clean TiN(100) surface, surface Ti atom (bonded to 5 N, and to 2 C of the adsorbate; 0.1 Å below the adsorbate-free surface's top heavy atom; one of 2 alike) beside intact adsorbed pyridine, surface coverage 0.86 nm⁻² by r2SCAN+rVV10 => shortest bond length Ti-N 2.06 Å, longest bond length Ti-N 2.14 Å, shortest bond length Ti-C (to the adsorbate) 2.68 Å, longest bond length Ti-C (to the adsorbate) 2.74 Å